DFT results

Formula, Space group, System, Functional, Remark, Result
Y5N, R-3m, "(11-20) surface, 3.5 Å film", r2SCAN+SOC, -, work function 2.9 eV
Pb6 S3 Se4 Sn1, #1, -, TM, -, theoretical energy gap between occupied and unoccupied states 0.109 eV
Cs2SnBrI3, Immm, "(100) surface, 8.6 Å film", GGA-PBEsol, "doubtful: the k-mesh, or the interpolation on it, may be too coarse", surface energy per unit area 0.1 J m-2
Ca1 Cu2 O3, #59, "substitutional lithium on the calcium site, 1 of 8 replaced", HISS, "doubtful: the cells may differ in a second way, such as a distortion that only some of them made, so their differences needn't come from the stated change", mean density of states in a window of roughly ±0.4 eV centred on EF 0.122 states/eV per atom
dizinc stannate (Zn₂SnO₄), #65, "substitutional sulfur on the oxygen site (3-fold site), 1 of 16 replaced", GGA-PBEsol, -, energy of substitution 2.8 eV
Hf2 Mg1 Pd9, #123, "neutral palladium monovacancy (site 2 of 4), 24-atom supercell", r²SCAN, -, mean density of states in a window of roughly ±0.4 eV centred on EF 0.428 states/eV per atom
TiCoNiGa, F-43m, "(110) surface, 4.1 Å film", r²SCAN, -, mean density of states in a window of roughly ±0.2 eV centred on EF 0.594 states/eV per atom; spin polarization ratio near the Fermi energy -10.42 %; maximum site-projected spin moment 0.874 μB
Ca1 P1 Pt1, #198, -, PET-OMat-S (machine-learned potential), -, formation energy from the elements -1.1 eV/atom
Pb1 S4 Sn3, #6, -, GLLB-SC, -, hole conductivity effective mass (directional harmonic mean) 0.213 m_e
Pd3Ag, Cmmm, -, r2SCAN+rVV10, -, mean density of states in a window of roughly ±0.4 eV centred on EF 1.029 states/eV per atom
Ca3SiO, Imma, "K substituting for Ca (11-fold site), 1 in 18", r2SCAN+rVV10, -, energy of substitution 2.1 eV
Ag2 S3 Se1 Sn1 Sr1, #1, "neutral silver monovacancy (site 1 of 2), 32-atom supercell", HSE06, -, theoretical largest spacing between adjacent energy levels near the Fermi level 1.098 eV; theoretical energy gap between occupied and unoccupied states 0.000 eV